Simulation summary

r2SCAN run on Y2Al2Sn in P4/mbm finished: Fermi-level DOS including spin-orbit effects = 0.32 per eV per atom